HSE06 gives rhombohedral ReLa6O12 in #148 a magnitude of the largest Re magnetic moment within atomic spheres of 0.47 μB. HSE06 gives tetragonal NbCoBa2O6 in #139 a magnitude of the largest Co magnetic moment within atomic spheres of 3.06 μB and a magnitude of the largest O magnetic moment within atomic spheres of 0.17 μB.